compound & system & theory & remark & result \\
\hline
bare (111)-oriented aluminum surface & surface Al atom (bonded to 7 Al, and to Cl and Ti of the adsorbate; 0.2 Å above the adsorbate-free surface's top heavy atom) beside the adsorbed product of the step TiCl4 → TiCl3* + Cl*, adsorbed at an areal density of 0.91/nm² & PBEsol ΔSCF on r2SCAN+rVV10 geometries & its lab check passed, but had no case like this; the product may have lower forms & Al 2p3/2 core-level binding energy (CLBE, Fermi-level reference, aligned to one measured peak) 73.08 eV; Al 2p3/2 chemical shift referenced to the substrate's own Al 2p3/2 line 0.44 eV \\
pristine (1$\bar{1}$02) facet of α-phase Al$_2$O$_3$ & surface Al atom (bonded to 5 O, and to O of the adsorbate; 0.2 Å below the adsorbate-free surface's top heavy atom; Al-O 1.80 to 2.09 Å, Al-adsorbate O 1.85 Å) beside reacted acetylacetone (enol) (split into C5H7O2 (on Al) and H (on O)), adsorbed at an areal density of 0.82/nm² & PBEsol ΔSCF on r2SCAN+rVV10 geometries & its calibration, in a metal, may not carry over; other products may be lower & Al 2p3/2 core-level binding energy (CLBE, from the surface's pre-adsorption vacuum level, aligned to one measured peak) 78.88 eV \\